ordered Sr₀.₂₅Ca₀.₇₅O (Pm3̄m), calculated at 300 K by DFT (r2SCAN) → phonon frequency below which 50% of the heat is carried 68 1/cm, phonon frequency below which 90% of the heat is carried 203 1/cm
Co2(AsO4)Cl (P21/m), at 600 K by r2SCAN+U → phonon frequency below which 50% of the heat is carried 55 1/cm, phonon frequency below which 90% of the heat is carried 163 1/cm
SrLa₂SnO₆ (R3̄), calculated at 300 K by DFT (r2SCAN) → phonon frequency below which 50% of the heat is carried 43 1/cm, phonon frequency below which 90% of the heat is carried 192 1/cm
Ag2MnCr2S6 (C2/m), at 600 K by DFT (r2SCAN) → phonon frequency below which 50% of the heat is carried 107 1/cm, phonon frequency below which 90% of the heat is carried 196 1/cm
ordered Zr₀.₂₅Ti₀.₇₅N (Pm3̄m), calculated at 600 K by DFT (r2SCAN) → phonon frequency below which 50% of the heat is carried 132 1/cm, phonon frequency below which 90% of the heat is carried 210 1/cm
TiRhAs (F4̄3m), calculated at 600 K by DFT (r2SCAN) → phonon frequency below which 50% of the heat is carried 89 1/cm, phonon frequency below which 90% of the heat is carried 161 1/cm
delafossite CoPdO₂, calculated at 300 K by r2SCAN+U → phonon frequency below which 50% of the heat is carried 119 1/cm, phonon frequency below which 90% of the heat is carried 287 1/cm
AgSc₅S₈ (F4̄3m), calculated at 300 K by DFT (r2SCAN) → phonon frequency below which 50% of the heat is carried 37 1/cm, phonon frequency below which 90% of the heat is carried 151 1/cm
CaLaFeTaO₆ (Pc), calculated at 600 K by r2SCAN+U → phonon frequency below which 50% of the heat is carried 50 1/cm, phonon frequency below which 90% of the heat is carried 259 1/cm
CsCoCl₃ (P6₃/mmc), calculated at 300 K by r2SCAN+U+rVV10 → phonon frequency below which 50% of the heat is carried 49 1/cm, phonon frequency below which 90% of the heat is carried 158 1/cm
SrSiF (R3̄m), calculated at 300 K by DFT (r2SCAN) → phonon frequency below which 50% of the heat is carried 62 1/cm, phonon frequency below which 90% of the heat is carried 175 1/cm
Ba₂V(BO₃)₂ (C2/m), calculated at 600 K by r2SCAN+U → phonon frequency below which 50% of the heat is carried 64 1/cm, phonon frequency below which 90% of the heat is carried 249 1/cm
UOBr3 (P42/mnm), at 300 K by r2SCAN+rVV10 → phonon frequency below which 50% of the heat is carried 119 1/cm, phonon frequency below which 90% of the heat is carried 542 1/cm
Rb₂HgSnTe₄ (I4̄2m), calculated at 300 K by r2SCAN+rVV10 → phonon frequency below which 50% of the heat is carried 21 1/cm, phonon frequency below which 90% of the heat is carried 63 1/cm
BaGd₂S₄ (Pnma), calculated at 600 K by r2SCAN+rVV10 → phonon frequency below which 50% of the heat is carried 42 1/cm, phonon frequency below which 90% of the heat is carried 102 1/cm
ZrAs₂O₇ (C2/c), calculated at 600 K by DFT (r2SCAN) → phonon frequency below which 50% of the heat is carried 55 1/cm, phonon frequency below which 90% of the heat is carried 253 1/cm